Computed values

wurtzite InSb (under uniaxial strain of +2.4% in the [0001] direction, other dimensions fixed) was studied in SCAN, where its ΔE vs. the undeformed cell equals 5.252 meV per atom and its uniaxial stress σ (positive in tension) equals 2.151 GPa.